DFT results

When SrNiCuAl (R3m) is calculated with PET-OMat-S (machine-learned potential), the K0 is 59 GPa.
When Cd2Be2SSe3 (Amm2) is calculated with PET-MAD-S 1.6 (machine-learned potential), the K0 is 64 GPa.
When ZnMoN2 (P6_3/mmc) is calculated with PET-MAD-S 1.6+D3(BJ) (machine-learned potential), the K0 is 287 GPa.
When NbMoPt6Zn4 (I4/mmm) is calculated with PET-MAD-S 1.6 (machine-learned potential), the K0 is 181 GPa.
When CuCdGaS3 (Cm) is calculated with r2SCAN, the K0 is 74 GPa.
When Li2InBS4 (I-4) is calculated with MACE-MPA-0+D3(BJ) (machine-learned potential), the K0 is 57 GPa.
When Ti3Ag2Ga (P4/mmm) is calculated with PET-OMAD-S (machine-learned potential), the K0 is 118 GPa.
We ran HISS on LiZn2ScSe4 (I-42m) and found that its K0 is 50 GPa.
When K2CdSiS4 (C2) is calculated with PET-OMAD-S+D3(BJ) (machine-learned potential), the K0 is 31 GPa.
We ran PBEsol+D3(BJ) on BeZn2STe2 (P6_3mc) and found that its K0 is 65 GPa.
We ran PET-OMAD-S (machine-learned potential) on stannite-type silver zinc tin sulfide and found that its K0 is 64 GPa.
When GaIn3P3Sb (Cm) is calculated with PET-OMat-S (machine-learned potential), the K0 is 51 GPa.